Computed values

Q: What does r²SCAN+U and HSE06 give for La3MoO7 (space group P212121)?
A: The maximum polar-mode LO frequency ωLO is 783 cm⁻¹.

Q: What does r²SCAN give for V2MoO8 (space group C2/m) (remark: has imaginary modes; may be too low, without LO-TO splitting)?
A: The maximum phonon frequency is 1096 cm⁻¹.

Task: estimate the r²SCAN result for Ti8ON4 (space group P-4m2).
Answer: Ti root mean square displacement (1D RMSD) at 0 K 0.041 Å, O root mean square displacement (1D RMSD) at 0 K 0.051 Å and N root mean square displacement (1D RMSD) at 0 K 0.050 Å

Q: What does r²SCAN give for β-ytterbium borate (remark: without LO-TO splitting)?
A: The highest optical phonon frequency at Γ is 1230 cm⁻¹.

Q: What does HSE give for RbLuO2 (space group R-3m)?
A: The ε_inf is 3.37, the optical refractive index is 1.84, the optical anisotropy Δn is 0.081, the below-bandgap Fresnel reflectance is 0.087 and the electronic dipole polarizability is 6.84 Å³ per formula unit.

Task: estimate the r²SCAN with spin–orbit coupling result for electrons in Zn2SnO4 (space group Cmmm).
Answer: thermopower S with 1e+18 carriers/cm³ at 300 K -293 μV/K, thermopower S with 1e+19 carriers/cm³ at 300 K -121 μV/K and thermopower S with 1e+20 carriers/cm³ at 300 K -32 μV/K

Task: estimate the HSE06 with spin–orbit coupling result for free holes in Cd5TeS4 (space group R3m).
Answer: thermopower S with 1e+18 carriers/cm³ at 600 K 161 μV/K, thermopower S with 1e+19 carriers/cm³ at 600 K 248 μV/K and thermopower S with 1e+20 carriers/cm³ at 600 K 76 μV/K

Task: estimate the HSE06 with spin–orbit coupling result for mobile electrons in SrIn2 (space group P63/mmc).
Answer: (S²σ/τ)_max at T = 300 K 12 ×10¹⁰ W/(m K² s), (S²σ/τ)_max at T = 600 K 40 ×10¹⁰ W/(m K² s) and (S²σ/τ)_max at T = 900 K 69 ×10¹⁰ W/(m K² s)

Q: What does r²SCAN give for La4Al2O9 (space group P21/c)?
A: The ε_inf is 3.59, the ionic dielectric constant is 11.5, the optical refractive index is 1.89, the optical anisotropy Δn is 0.033, the below-bandgap Fresnel reflectance is 0.095 and the electronic dipole polarizability is 26.2 Å³ per formula unit.

Task: estimate the r²SCAN+rVV10 result for In(TeO3)Cl (space group P21/c) (at 600 K).
Answer: percentage ratio of third-order to harmonic forces under classical thermal sampling 22, four-phonon percentage of the total scattering rate of heat-carrying phonons 10 and percentage contribution of tunneling to thermal conductivity 16

Q: What does PBEsol with spin–orbit coupling give for YRhSn (space group P-62m)?
A: The (1/ρ)(dρ/dT) at 300 K is 0.34 % per K, the volume resistivity at 77 K is 14 μΩ·cm, the 8 nm wire resistivity at 300 K along the best of three axes is 58 μΩ·cm, the current-weighted electron mean free path at 300 K is 4.5 nm, the Drude relaxation time at 300 K is 7.6 fs and the electronic part of the thermal conductivity at 300 K derived from the electrical resistivity via the W–F law is 11 W m⁻¹ K⁻¹.

Q: What does r²SCAN give for Ba3Al2N4 (space group C2/c)?
A: The mean Ba on-site force constant is 96 N/m, the mean Al on-site force constant is 293 N/m and the mean N on-site force constant is 169 N/m.